Calculated properties

diamond cubic Si (Fd-3m), interstitial N, charge -1, C2 symmetry by RPBE at r²SCAN's lattice => mean distance from N to 2 Si neighbours (for the defect's N, 64-site cell, one k-point) 1.669 Å